| Compound | System | Method | Remark | ¹⁷O quadrupole coupling C_Q (eQV_zz/h) [MHz] |
|---|---|---|---|---|
| amorphous InGaZnO4 quenched at 3 K/ps | O atom (bonded to 1 In, 1 Ga and 2 Zn; 3.90 Å from the defect) at interstitial H (charge -1; as H on metal; nearest metals Zn at 1.8 Å, In at 2.0 Å, In at 2.4 Å, Ga at 2.7 Å and Ga at 2.7 Å) | LAK on r²SCAN geometries | such values missed their lab check; a learned potential made the glass; usually not the lowest form at this charge | 1.69 |